DFT results

[DFT (r2SCAN)] Σ3 asymmetric tilt grain boundary with (110) and (114) boundary planes about the [1-10] axis in CsCl-type RuAl: shortest Al-Al distance = 2.49 Å, shortest Al-Ru distance = 2.42 Å, shortest Ru-Ru distance = 2.32 Å
[DFT (r2SCAN)] cubic Al (aluminum) in Fm-3m, cubic, constant hydrostatic P = 8 GPa, tension ∥ [111], other σ_ij relaxed, σ and ε referenced to the state under P alone (remark: past the first instability in r2SCAN): shortest Al-Al distance (among the unstrained crystal's neighbours, at the highest stress) = 2.65 Å, longest Al-Al distance (among the unstrained crystal's neighbours, at the highest stress) = 3.25 Å
[DFT (r2SCAN)] Σ9 (221)[1-10] symmetric tilt grain boundary in L12 Al3Sc: shortest Al-Al distance = 2.59 Å, shortest Al-Sc distance = 2.83 Å, shortest Sc-Sc distance = 3.93 Å
[DFT (r2SCAN)] Σ27 (552)[1-10] symmetric tilt grain boundary in CsCl-type IrAl (remark: a lower structure may exist): shortest Al-Al distance = 2.78 Å, shortest Al-Ir distance = 2.32 Å, shortest Ir-Ir distance = 2.73 Å